## ordered AlP0.25As0.75 (space group I-42m, No. 121), point defect Ge_P, on 1 of 5 sublattice sites
GGA-PBEsol results
substitution energy: 2.17 eV

## tungsten phosphide W3P (space group C2, No. 5), point defect As_P, on 1 of 8 sublattice sites
GGA-PBEsol results
substitution energy: 1.68 eV